crystal & symmetry & system & functional & WF [eV] \\
\hline
tetragonal Sc2Hf2ZrN5 & I4/mmm, No. 139 & (110) face & r²SCAN & 2.1 \\
TaGaAs & P4/nmm & (001) surface & r²SCAN & 5.0 \\
MgW2N4 & Pnnm & (110) surface & r²SCAN & 5.6 \\
cubic Ba3B2N4 (barium nitridoborate) & Pm-3m, No. 221 & (211) face & r²SCAN & 3.8 \\
MoTc2B & Cmcm & (021) surface & r²SCAN & 4.6 \\
rhombohedral Cu2MnN2 & R-3m, No. 166 & (10-14) face & r²SCAN & 5.5 \\
trigonal Pt2Ga3 & P-3m1, No. 164 & (01-12) face & r²SCAN & 4.4 \\
tetragonal La2Sn & I4/mmm, No. 139 & (110) face & r2SCAN+rVV10 & 3.3 \\
orthorhombic Pt2RhSi & Cmcm, No. 63 & (010) face & r²SCAN & 5.2 \\
monoclinic Au5Bi2Sb4 & C2/c, No. 15 & (111) face & r2SCAN+D4 & 4.4 \\
YThSi2 & Cmcm & (112) surface & r²SCAN & 3.3 \\
orthorhombic Ti3ReO & Cmcm, No. 63 & (130) face & r²SCAN & 4.0 \\
hexagonal CsTi2TaS6 & P63/mcm, No. 193 & (11-24) face & r²SCAN & 4.2 \\
trigonal Pd5B2 & P-3m1, No. 164 & (01-11) face & r²SCAN & 4.9 \\
hexagonal ThCo5 & P6/mmm, No. 191 & (20-21) face & r²SCAN & 3.7 \\
monoclinic CaPtSiO5 & C2/c, No. 15 & (100) face & r²SCAN & 5.9 \\
orthorhombic MoGa2 & Fddd, No. 70 & (301) face & r²SCAN & 4.3 \\
rhombohedral Sc5N4 & R-3m, No. 166 & (0001) face & r2SCAN+rVV10 & 4.8 \\
orthorhombic CaIr2Si2 & Pnma, No. 62 & (001) face & r²SCAN & 3.8 \\
orthorhombic Y3Cu2Al9 & Immm, No. 71 & (012) face & r²SCAN & 3.9 \\
orthorhombic TaNb2B4 & Immm, No. 71 & (010) face & r²SCAN & 4.0 \\
cubic Sc4MgCu3 & Im-3m, No. 229 & (211) face & r²SCAN & 3.4 \\
orthorhombic HfZnGaAl & Pmmm, No. 47 & (111) face & r²SCAN & 4.5 \\
orthorhombic CoNiB2 & Amm2, No. 38 & (110) face & r²SCAN & 5.3 \\
tetragonal MnFeGa2 & P4/mmm, No. 123 & (110) face & r²SCAN & 4.1 \\
Ta5WCrC5 & Cm & (010) surface & r²SCAN & 4.0 \\
tetragonal ZrAl2Ge & I4/mmm, No. 139 & (114) face & r²SCAN & 4.3 \\
rhombohedral K5Bi6Te12 & R-3m, No. 166 & (0001) face & r2SCAN+rVV10 & 5.9 \\
cubic Ni2AlSi3 & Pn-3m, No. 224 & (111) face, NSP calculation & r²SCAN & 4.7 \\
tetragonal SrIr3GaAl2 & P4/nmm, No. 129 & (001) face & r2SCAN+rVV10 & 2.9 \\
orthorhombic ScTi3N4 & Cmmm, No. 65 & (201) face & r²SCAN & 2.5 \\
orthorhombic CsBaAu3 & Cmcm, No. 63 & (010) face & r²SCAN & 1.3 \\